DFT results

At the MACE-MPA-0 (machine-learned potential) level, Ag2Cd4Tl2S7Cl [P1] (middle pair) shows an interaction energy of the pair (negative for attraction) of -0.491 eV.

According to DFT (PBEsol), VMo4Ge3 [I4/mcm, #140] has a bulk modulus of 229 GPa.

According to hybrid DFT (HSE06), a film, in (110) orientation, of SrSiAs2 (about 10 Å thick (on the ordered crystal's own axes), with Sb for the outermost As) has an electron affinity of 3.29 eV.

At the SCAN level, a S atom occupying a C lattice site (S_C) in Hf2Ti2CN3 [P4/mmm, #123] (1 in 4) (remark: doubtful: it includes the strain energy of another functional's geometry) shows a substitution energy of 0.45 eV.